hexagonal Rh₃Pb₂Sn [P6/mmm] by r2SCAN+rVV10 -> ρ_calc 11.52 g/cm^3, E_coh 4.73 eV/atom, electronic density of states at the Fermi level N(EF) 0.302 per eV per atom
triclinic EuHg₆P₁₆Se [P1] by r2SCAN+rVV10 -> ρ_calc 6.13 g/cm^3, energy relative to competing phases 107 meV/atom, E_coh 2.85 eV/atom
Sr4SnTe2 [I-42d], no spin by DFT (r2SCAN) -> ρ_calc 4.71 g/cm^3, E_coh 3.57 eV/atom
triclinic Al₂₃VTe₁₄S₂₂ [P1] by r2SCAN+rVV10 -> ρ_calc 3.38 g/cm^3, energy relative to competing phases 30 meV/atom, E_coh 4.19 eV/atom
NiZnAs [P4/nmm] by DFT (r2SCAN) -> ρ_calc 7.69 g/cm^3, energy relative to competing phases 21 meV/atom, E_coh 3.24 eV/atom, electronic density of states at the Fermi level N(EF) 0.42 per eV per atom
rhombohedral Pd₃S₈ [R3̄] by r2SCAN+rVV10 -> ρ_calc 4.82 g/cm^3, energy relative to competing phases 34 meV/atom, E_coh 3.70 eV/atom, electronic density of states at the Fermi level N(EF) 0.39 per eV per atom
hexagonal Al₂TiN₂ [P6̄m2] by DFT (r2SCAN) -> ρ_calc 3.92 g/cm^3, energy relative to competing phases 340 meV/atom, E_coh 5.45 eV/atom, electronic density of states at the Fermi level N(EF) 0.17 per eV per atom
monoclinic KTl₇U₂O₁₀ [Pm] by DFT (r2SCAN) -> ρ_calc 8.89 g/cm^3, energy relative to competing phases 15 meV/atom, E_coh 4.64 eV/atom
Ca3Al2Ge3O12 [Ia-3d] by DFT (r2SCAN) -> ρ_calc 4.36 g/cm^3, energy relative to competing phases -53 meV/atom, E_coh 5.74 eV/atom; vs experimental value: density 4.37 g/cm³ (garnet, powder, buoyancy in n-octane)
hexagonal IrPb [P6₃/mmc] by DFT (r2SCAN) -> ρ_calc 15.76 g/cm^3, energy relative to competing phases 202 meV/atom, E_coh 4.75 eV/atom, electronic density of states at the Fermi level N(EF) 0.43 per eV per atom
cubic Sn₇O₈ [F4̄3m] by DFT (r2SCAN) -> ρ_calc 4.96 g/cm^3, energy relative to competing phases 104 meV/atom, E_coh 4.39 eV/atom
tetragonal NaLi₂Ti₄Ga₅ [P4/nmm] by r2SCAN+rVV10 -> ρ_calc 4.48 g/cm^3, energy relative to competing phases 32 meV/atom, E_coh 3.68 eV/atom, electronic density of states at the Fermi level N(EF) 0.55 per eV per atom
orthorhombic TaNiRh [Ama2] by DFT (r2SCAN) -> ρ_calc 13.49 g/cm^3, E_coh 6.45 eV/atom, electronic density of states at the Fermi level N(EF) 0.447 per eV per atom
rhombohedral MgCd₂As₆O₁₈ [R3̄m] by r2SCAN+rVV10 -> ρ_calc 5.71 g/cm^3, energy relative to competing phases 10 meV/atom, E_coh 4.33 eV/atom
triclinic ReSb₅O₁₂(SO₄)₄ [P1̄] by r2SCAN+rVV10 -> ρ_calc 4.96 g/cm^3, energy relative to competing phases 19 meV/atom, E_coh 4.40 eV/atom
tetragonal Sr₂TiGeO₆ [P4/mmm] by DFT-LDA -> ρ_calc 5.88 g/cm^3
orthorhombic Rh₂In₃Te [Fmm2] by DFT (r2SCAN) -> ρ_calc 9.34 g/cm^3, energy relative to competing phases 146 meV/atom, E_coh 3.75 eV/atom, electronic density of states at the Fermi level N(EF) 0.53 per eV per atom
FeAlSi4O11 [P1] by r2SCAN+U -> ρ_calc 2.68 g/cm^3, energy relative to competing phases 57 meV/atom
monoclinic Ba₂BeSiO₂N₂ [C2/m] by r2SCAN+rVV10 -> ρ_calc 5.49 g/cm^3, energy relative to competing phases 29 meV/atom, E_coh 5.74 eV/atom
tetragonal FeAlSi [I4mm] by DFT (r2SCAN) -> ρ_calc 5.08 g/cm^3, energy relative to competing phases 38 meV/atom, E_coh 4.55 eV/atom, electronic density of states at the Fermi level N(EF) 0.18 per eV per atom
anatase-type zirconium oxide by DFT (r2SCAN) -> ρ_calc 4.75 g/cm^3, E_coh 7.48 eV/atom; vs experimental value: ZrO2 (phase not stated): cohesive energy 7.573 eV per atom (heats of formation); ZrO2 (α, P21/c): density 5.68 g/cm³
ZnTa27WSi8N40 [P3m1] by DFT (r2SCAN) -> ρ_calc 11.65 g/cm^3, energy relative to competing phases 62 meV/atom, E_coh 7.13 eV/atom, electronic density of states at the Fermi level N(EF) 0.05 per eV per atom
Cd2SiS4 [I-4] by r2SCAN+rVV10 -> ρ_calc 3.99 g/cm^3, energy relative to competing phases 19 meV/atom, E_coh 3.60 eV/atom
SnMoO2 [C2/m] by DFT (r2SCAN) -> ρ_calc 6.99 g/cm^3
Zr₃PbC₂ MAX phase by DFT (r2SCAN) -> ρ_calc 8.33 g/cm^3, energy relative to competing phases -17 meV/atom, E_coh 6.75 eV/atom, electronic density of states at the Fermi level N(EF) 0.28 per eV per atom
cubic NiPtAl₂ [Fm3̄m] by r2SCAN+rVV10 -> ρ_calc 9.78 g/cm^3, energy relative to competing phases 41 meV/atom, E_coh 5.47 eV/atom, electronic density of states at the Fermi level N(EF) 0.37 per eV per atom
Hf3SnC2 [P63/mmc] by DFT (r2SCAN) -> ρ_calc 11.94 g/cm^3, energy relative to competing phases -16 meV/atom, E_coh 7.21 eV/atom, electronic density of states at the Fermi level N(EF) 0.26 per eV per atom; vs experimental value: density 12.3 g/cm³ (theoretical density from lattice parameters)
Pb2Bi2Cu2O4TeSe [P4/nmm] by r2SCAN+rVV10 -> ρ_calc 9.12 g/cm^3, energy relative to competing phases 21 meV/atom, E_coh 3.90 eV/atom
Ca5MgCd4O10 [C2/m] by r2SCAN+rVV10 -> ρ_calc 5.39 g/cm^3, energy relative to competing phases 30 meV/atom, E_coh 4.79 eV/atom
CsRbBa3PtHfTa2O13 [Cmcm] by r2SCAN+rVV10 -> ρ_calc 8.04 g/cm^3, energy relative to competing phases 1 meV/atom, E_coh 6.31 eV/atom
tetragonal HfTe [P4/nmm] by r2SCAN+rVV10 -> ρ_calc 10.27 g/cm^3, E_coh 5.40 eV/atom, electronic density of states at the Fermi level N(EF) 0.555 per eV per atom
1T-VSe2 [P-3m1] by r2SCAN+rVV10 -> ρ_calc 5.61 g/cm^3, energy relative to competing phases 12 meV/atom, E_coh 4.28 eV/atom, electronic density of states at the Fermi level N(EF) 0.46 per eV per atom